Computed values

A surface O atom (bonded to Hf, and to Si of the adsorbate; accepting an H bond from O; 1.0 Å below the adsorbate-free surface's top heavy atom) beside reacted SiI4 (split into I3Si (on O) and I (on Hf)) on amorphous HfO2 bearing 6.7 OH groups per square nanometer (surface coverage 0.84 nm⁻²) was studied in PBEsol ΔSCF on r²SCAN+rVV10 geometries (remark: its lab check passed, but had no case like this; one small patch, and a learned potential made the glass; other products may be lower), where its O 1s binding energy (referenced to the vacuum level of the adsorbate-free surface, calibrated to one measured line) equals 535.82 eV and its E_B(O 1s) − E_B(substrate O 1s) equals 1.31 eV.
Within HSE06 ΔSCF on r²SCAN+rVV10 geometries, a surface O atom (bonded to H and Si, and to Al of the adsorbate; level with the adsorbate-free surface's top heavy atom) beside intact adsorbed AlEt3 on dehydrated a-SiO2 surface carrying free OH groups (1.4 per nm²) alongside strained, exposed Si atoms (surface coverage 0.69 nm⁻²) (remark: its lab check passed, but had no case like this; one small patch, and a learned potential made the glass; the surface is metastable, as it has a lower form; at best metastable, as a reacted form is lower) is found to have an O 1s binding energy (referenced to the vacuum level of the adsorbate-free surface, calibrated to one measured line) of 539.57 eV and an E_B(O 1s) − E_B(substrate O 1s) of 1.41 eV.
Within PBEsol ΔSCF on r²SCAN+rVV10 geometries, an O atom (bonded to H and C, and to Ti of the surface; donating an H bond to F) of intact adsorbed EtOH on fluorinated anatase TiO2(101), with 5.2 terminal F and 5.2 bridging F per nm² (coverage 0.86 per nm²) (remark: its lab check passed, but had no case like this) is found to have an O 1s binding energy (referenced to the vacuum level of the adsorbate-free surface, calibrated to one measured line) of 539.52 eV and an E_B(O 1s) − E_B(substrate O 1s) of 2.26 eV.
A surface O atom (bonded to 2 Zn, and to Mo of the adsorbate; 1.8 Å below the adsorbate-free surface's top heavy atom) beside intact adsorbed MoO2Cl2 on wurtzite ZnO(10-10) face after fluorination to 11.9 F atoms per nm² (surface coverage 0.75 nm⁻²) was studied in PBEsol ΔSCF on r²SCAN+rVV10 geometries (remark: its lab check passed, but had no case like this; the surface is metastable, as it has a lower form; partly dissociated, with a bond stretched by over 18%; at best metastable, as a reacted form is lower; a bond of the surface opens), where its O 1s binding energy (referenced to the vacuum level of the adsorbate-free surface, calibrated to one measured line) equals 537.39 eV and its E_B(O 1s) − E_B(substrate O 1s) equals 0.20 eV.
Within r²SCAN ΔSCF on r²SCAN+rVV10 geometries, a surface O atom (bonded to 2 Zr, and to Br of the adsorbate; 0.1 Å above the adsorbate-free surface's top heavy atom) beside reacted Br2 (split into Br (on Zr) and Br (on O and Zr)) on bare monoclinic-phase ZrO2 (-111) substrate (surface coverage 0.75 nm⁻²) (remark: its lab check passed, but had no case like this; other products may be lower) is found to have an O 1s binding energy (referenced to the vacuum level of the adsorbate-free surface, calibrated to one measured line) of 536.25 eV, an E_B(O 1s) − E_B(substrate O 1s) of 1.10 eV, an O 1s initial-state shift vs. the substrate line of 1.22 eV and a screening component of the substrate-referenced oxygen 1s binding-energy shift of -0.12 eV.